Q: What does r2SCAN give for cementite-type Co3C?
A: The magnetic moment per atom is 1.0 μB per atom.

Task: estimate the HSE06 result for the point defect Zn_W in 2H-WS2 [P63/mmc, #194] (remark: further charges may be stable).
Answer: ε(0/-) − E_v 0.29 eV, E_c − ε(0/-) 1.30 eV, ε(-/2-) − E_v 1.14 eV and E_c − ε(-/2-) 0.45 eV

Task: estimate the HSE06 result for the (010) facet of monoclinic CoGeS [P21/c, #14] (terminated by GeS over Co, from the bulk band edges).
Answer: CBM depth below vacuum 4.7 eV

Task: estimate the r2SCAN result for the (111) facet of low-temperature monoclinic BaBiO3 [P21/c, #14] (terminated by 2 O over 2 O and O).
Answer: outward relaxation of surface O atoms relative to the slab center -0.46 Å